DFT results

* InAsS4 [I-4, No. 82]: r2SCAN D_calc 3.33 g/cc, energy relative to competing phases 75 meV/atom, cohesive energy (E_coh) 3.16 eV/atom
* Heusler Rh2MnAl: r2SCAN D_calc 8.79 g/cc, cohesive energy (E_coh) 5.27 eV/atom, density of states at the Fermi level 0.466 per eV per atom
* Th2(CN2)N2 [P-1, No. 2], NM calculation: r2SCAN D_calc 8.23 g/cc, cohesive energy (E_coh) 6.95 eV/atom
* NaOsO3 [P21/m, No. 11]: PBEsol D_calc 8.02 g/cc, density of states at the Fermi level 0.26 per eV per atom